First-principles data

product complex of the gas-phase ligand exchange Rh(C2H4)2(acac) + AlH3 → RhH(C2H4)2 + AlH2(acac), singlet; acac: acetylacetonate
functional: ωB97X-D3(BJ)
Al-O distance (bond that the reaction forms): 1.85 Å
Al-O Mayer bond order (bond that the reaction forms): 1.35

Si28B6P4O75 glass (a borophosphosilicate with Si, B and P in the atomic proportions 14:3:2), reaction Si-O + HF → Si-F + H-O of one molecule with one Si-O bond, after reaction at a typical 1.62 Å bond between the Si under attack (4 O neighbors) and the leaving O (2 Si neighbors, bond angle 143°)
functional: r²SCAN+rVV10
remark: the glass is a bond-switching model
Bader charge of the attacked Si: 3.27 e
Bader charge of the leaving O: -1.47 e
Bader charge of the molecule's F: -0.86 e
Bader charge of the transferred H: 0.66 e

RhAl [Pm-3m], Rh on Al's site
functional: r²SCAN + dilute-defect thermodynamics with r²SCAN vibrations
remark: not checked against measurements
log10 of the equilibrium concentration per lattice site at 400 °C (stoichiometric crystal): -17.3
log10 of the equilibrium concentration per lattice site at 400 °C (0.2 at.% excess Al): -28.0
log10 of the equilibrium concentration per lattice site at 400 °C (0.2 at.% excess Rh): -6.7

vacant N site at the (11-20)-oriented 180° domain wall in w-AlN, armchair polarity-inversion boundary, defect charge +3, one per 107 Å² of interface, migration without kinks or bulging
functional: LDA on r²SCAN+rVV10 geometries
remark: not checked against measurements
barrier for the same area of wall without the defect: 1.946 eV

pristine W(110), pentakis(dimethylamido)tantalum adsorbed, A = 1.13 nm² per cell
functional: r²SCAN+rVV10
remark: the adsorbed molecule has a nearly broken bond
change in the cell's dipole moment on adsorption (positive if its positive end points outward): 1.18 e Å
change in work function on adsorption: -1.89 eV
zero-point correction to the adsorption energy: -0.04 eV
harmonic entropy of adsorption (250 °C, 1 bar): -279 J/(mol K)

surface reaction OH(ads) → H(ads) + O(ads) on Si-terminated NiSi2(111)
functional: harmonic transition-state theory on RPBE//rev-vdW-DF2
log10 of the forward rate constant in s⁻¹ (200 °C): -3.3
log10 of the forward rate constant in s⁻¹ (300 °C): -0.6
log10 of the forward rate constant in s⁻¹ (400 °C): 1.4
log10 of the backward rate constant in s⁻¹ (300 °C, per site at unit coverages): 5.5

methylated amorphous SiO2 (a model of SiOCH), with 2.8 Si-CH3 and 1.4 OH per nm², methylsilane adsorbed, 1.45 nm² cell
functional: rev-vdW-DF2//r²SCAN+rVV10
remark: not checked against measurements; one patch of a glass that a learned potential made; the slab may have a lower form
molecular adsorption energy (negative if bound): -0.42 eV

hexafluoroacetylacetone (enol) adsorbed on bare amorphous InGaZnO4, coverage 0.86 per nm², reacted: split into C5HO2F6 (on In and Zn) and H (on O), 1 O-H bond opened
functional: ωB97M-V//r²SCAN+rVV10
remark: not checked against measurements; one small patch, and a learned potential made the glass; other products may be lower
reactive adsorption energy from the gas (negative if exothermic): -2.68 eV